Simulation summary

cubic LaH2; r²SCAN; R at λ = 450 nm: 9 %; R at λ = 550 nm: 42 %; R at λ = 633 nm: 38 %; R at λ = 650 nm: 35 %
NH4(H3PO4)(H2PO4) [P21/c]; r2SCAN+rVV10 shifted to the HSE06 gap; refractive index at 589 nm in a direction 37° from the a axis: 1.49; index of refraction along b at a wavelength of 589 nm: 1.54; n (λ = 589 nm, E at 24° to c): 1.55